Simulation summary

We ran rev-vdW-DF2 on a neutral Nb-on-W antisite (site 2 of 2) in Nb2W2Se5Te3 (P3m1) (36-atom cell) (remark: doubtful) and found that its electronic density of states near the Fermi level (within about 0.4 eV) is 0.534 states/eV per atom.
When Zn substituting for Al (site 3 of 5) in GaAl5P3As3 (P3m1) (1 in 20) is calculated with PBEsol (remark: doubtful: the moment doesn't fit the electron count, so bands are partly filled on this k-mesh), the net spin magnetization integrated over the cell is 0.555 μB and the maximum atom-resolved spin moment is 0.055 μB.
When a neutral vacancy on the iridium sublattice (V_Ir) in Al₄Cu₂CoIr (Cmm2, No. 35) (32-atom cell, from the pure elements) is calculated with r2SCAN, the formation energy is 3.55 eV.
We ran r2SCAN on the (001) MoW₂ surface (I4/mmm, No. 139) (18.9 Å film) and found that its electron work function is 4.06 eV.
We ran HSE06@PBE on a thin film exposing the (0001) face of trisilicon tetranitride (about 7 Å thick, with As for the outermost N) and found that its valence band maximum below the vacuum level is 5.86 eV.
When the (100) surface of Sr2ZrTiO6 (I4/m) (11.2 Å film) is calculated with SevenNet-l3i5 (machine-learned potential), the surface energy σ is 0.92 J m⁻².
We ran LDA on Sn₃SrBa₂O₉ (P3̄m1, No. 164) and found that its CBM effective mass is 0.19 m_0.
We ran PBE on the (001) C54 titanium disilicide surface (Fddd, No. 70) (6.4 Å film) and found that its surface energy σ is 1.91 J m⁻².
We ran PBEsol on the (001) Zr₄HfN₅ surface (I4/m, No. 87) (9.1 Å film) (remark: doubtful) and found that its electronic density of states near the Fermi level (within about 0.2 eV) is 0.429 states/eV per atom.
When Bi₂SnNa (P4/mmm, No. 123) is calculated with r2SCAN, the D_calc is 8.043 g/cm3, the ⟨dNN⟩ is 3.420 Å, the Sn–neighbour distance averaged over the 12 closest atoms is 3.445 Å and the Bi–neighbour distance averaged over the 12 closest atoms is 3.445 Å.
When the (100) SnMg surface (Pmmn, No. 59) (10.6 Å film) is calculated with MACE-MPA-0 (machine-learned potential), the surface energy σ is 0.51 J m⁻².
When MoW₃Si₈ (Immm, No. 71) is calculated with PET-MAD-S 1.6 (machine-learned potential) (remark: without LO-TO splitting), the highest optical phonon frequency at Γ is 446 cm-1.
We ran HSE06 on GST-124 (R3m, No. 160) and found that its calculated bandgap energy is 0.37 eV.
We ran HSE06 on the (110) Ba₂S₃ surface (I4₁md, No. 109) (8.6 Å film) and found that its calculated direct gap Eg,dir is 3.114 eV.
Experiment gives SnO (P4/nmm) an ionisation energy of 4.65 eV (film, p-type, measured in air, photoelectron spectroscopy in air). We ran LDA on a sheet of alpha-SnO (P4/nmm) (2 layers) and found that its valence band maximum below the vacuum level is 4.77 eV.
We ran r²SCAN+rVV10 on a (0001) film of LiNbO3 (about 9 Å thick, with K for the outermost Li) (remark: doubtful) and found that its calculated direct gap Eg,dir is 3.661 eV.
When a two-dimensional (2D) nanosheet of germanium carbide (P6₃/mmc, No. 194) (4 layers) is calculated with LDA, the calculated direct gap Eg,dir is 0.671 eV.
We ran MACE-MPA-0 (machine-learned potential) on S substituting for Br in a sheet of Hf2N2IBr (1 in 4) and found that its substitution energy is 0.83 eV.
When neutral interstitial selenium (Seᵢ) in Sn₂SSe₃ (Pm, No. 6) (24-atom cell) is calculated with r²SCAN+rVV10, the calculated maximum bandgap in the neighbourhood of the Fermi energy is 0.632 eV and the calculated occupied-unoccupied gap is 0.632 eV.
When the (100) magnesium metagermanate surface (C2/m, No. 12) (10.7 Å film) is calculated with PBEsol, the surface energy σ is 0.91 J m⁻².
When NbAlN₂Br₂ (Pm, No. 6) is calculated with vdW-DF-cx, the heat of formation is -1.17 eV/atom.
We ran rev-vdW-DF2 on a two-dimensional (2D) nanosheet of BiSnSbTe₄ (R3m, No. 160) (1 layer) and found that its cleavage energy is 0.34 J m⁻².
When a two-dimensional (2D) nanosheet of ZnCdCl₂Br₂ (Cm, No. 8) (1 layer) is calculated with PBE0@PBE, the calculated direct gap Eg,dir is 5.624 eV.
We ran HSE06@PBE on the (100) HgCdS₂ surface (Pmn2₁, No. 31) (12.7 Å film) and found that its valence band maximum below the vacuum level is 6.34 eV.
We ran PBE on a neutral vacancy on the nitrogen sublattice (V_N) (next to 1 Ge and 2 Si) in GeSi₅N₈ (I4̄, No. 82) (28-atom cell, from the pure elements) and found that its formation energy is 3.96 eV.
We ran PBEsol on the (112̄0) VTi₂CN₂ surface (P3m1, No. 156) (4.4 Å film) and found that its ⟨dNN⟩ is 1.999 Å, its film thickness t from the outermost nuclear positions is 3.052 Å and its shortest interatomic distance is 1.930 Å.
When LaLi₅Si₄ (P4/m, No. 83) is calculated with PBEsol (remark: doubtful: the cell and its end members may not have kept one structure), the energy of mixing ΔE_mix (reference states: La₃Si₂ and Li₃Si₂, both in space group P4/mbm) is 101.7 meV/atom.
When the (11-20) surface of Cd2SSe (R-3m) (5.9 Å film) is calculated with PBE, the ⟨dNN⟩ is 2.736 Å, the film thickness t from the outermost nuclear positions is 4.041 Å and the shortest interatomic distance is 2.691 Å.
We ran r2SCAN on Ti₅HfN₆ (P1̄, No. 2) and found that its electronic density of states near the Fermi level (within about 0.4 eV) is 0.398 states/eV per atom.
We ran LDA on the (100) surface of Mg3ZnO4 (I4/mmm) (4.3 Å film) (remark: doubtful: it includes the strain energy of another functional's geometry) and found that its surface energy σ is 1.34 J m⁻².
We ran PBEsol on Sn substituting for In in InAlAsSb (P3m1) (1 in 9) (remark: doubtful) and found that its substitution energy is 0.64 eV.
When the (112̄0) Si₂CGe surface (R3m, No. 160) (5.0 Å film) is calculated with PBEsol (remark: doubtful), the electronic density of states near the Fermi level (within about 0.2 eV) is 0.312 states/eV per atom.